formula & space group & system & method & remark & result \\
\hline
RuTi & Pm-3m & interstitial N, under 1 bar each of NH3 and H2, if no compound forms & RPBE on rescaled r2SCAN geometries & not checked against measurements & common logarithm of the equilibrium N-to-host atom ratio in solid solution at 100 °C -8.1; common logarithm of the equilibrium N-to-host atom ratio in solid solution at 400 °C -3.8 \\
tantalum & Im-3m, cubic & N at a vacancy trap site, vacancies in thermal equilibrium, NH3 and H2 partial pressures of 1 bar each, neglecting compound formation & r2SCAN+rVV10 on rescaled r2SCAN geometries & not checked against measurements & common logarithm of the equilibrium N-to-host atom ratio in solid solution at 100 °C -3.5 \\
platinum dialuminide & Fm-3m, cubic & N interstitial, in equilibrium with NH3 and H2 at 1 bar each, compound phases excluded & r2SCAN & not checked against measurements; the lowest interstitial has a host atom off its site, which may take a high barrier to reach; in the undisturbed crystal it would dissolve less, bind to vacancies much more strongly and perhaps move faster & common logarithm of the equilibrium N-to-host atom ratio in solid solution at 100 °C -11.3; common logarithm of the equilibrium N-to-host atom ratio in solid solution at 400 °C -5.4; common logarithm of the equilibrium N-to-host atom ratio in solid solution at 800 °C -2.3 \\
CoSi & P213 & interstitial N, under 1 bar each of NH3 and H2, if no compound forms & PBEsol on rescaled r2SCAN geometries & not checked against measurements & common logarithm of the equilibrium N-to-host atom ratio in solid solution at 100 °C -48.0; common logarithm of the equilibrium N-to-host atom ratio in solid solution at 400 °C -26.1; common logarithm of the equilibrium N-to-host atom ratio in solid solution at 800 °C -15.7 \\